Task: estimate the MACE-MPA-0 (machine-learned potential) result for a neutral Co-on-Al antisite in CoAl in P213 (32-atom cell, Al-rich).
Answer: defect formation energy 2.45 eV

Task: estimate the GGA-PBEsol result for a neutral Sn vacancy (site 3 of 3) in ordered Sn0.5Ge0.5 in P3m1, trigonal (24-atom cell, Ge-rich) (remark: doubtful).
Answer: defect formation energy 1.24 eV